Formula  Space group  Case  Functional  Remark  Result
Cd2MgS3(010) surface  Imm2  12.2 Å thin film  DFT (PBE)  -  electron affinity 4.29 eV
BeGeAs2  R3m  (11-20) surface, 7.6 Å film  WC  -  calculated smallest direct gap 0.743 eV
CdMg2O4Zn  Pmm2  neutral Zn vacancy defect, simulation box of 32 atoms  r²SCAN+D3(BJ)-ATM  doubtful: the moment doesn't fit the electron count, so bands are partly filled on this k-mesh  net magnetic moment of the simulation cell (spin only) 1.847 μ_B; maximum local spin moment 0.202 μ_B
indium sulfide(10-11) surface  R-3c  8.2 Å thin film  PW91  -  VBM depth below vacuum 6.77 eV
As3Sb3Se4Te5  -  sheet  DFT (LDA)  doubtful  electron affinity 4.45 eV
Al4CuTi(100) surface  P4/nmm  6.1 Å thin film  DFT (LDA)  doubtful: it includes the strain energy of another functional's geometry  surface energy 1.25 J m⁻²
MgO3Zn2(11-20) surface  P3m1  8.1 Å thin film  PBE+D3(BJ)  -  electron affinity 3.97 eV
NNbTa  P31m  neutral Nb vacancy defect, simulation box of 27 atoms  DFT (PBEsol)  -  N(E) within ~0.4 eV of E_F 0.384 states/eV per atom